DFT results

Crystal & Theory & Shortest Al–Zr bond length between adsorbate and surface [angstrom] & d$_{min}$(Al_ads-Al_surf) [angstrom] & Shortest Cl–Al bond length between adsorbate and surface [angstrom] & Longest aluminum-chlorine bond length in the adsorbate [angstrom] \\
\hline
AlCl4 adsorbate on D0₂₃-type ZrAl3(110), Al termination & rev-vdW-DF2 & 2.87 & 2.94 & 2.33 & 2.50 \\